Computed values

Ba2NbNiO6 [R-3m] / r²SCAN+U / first-step weight loss due to O2 release 1.5 %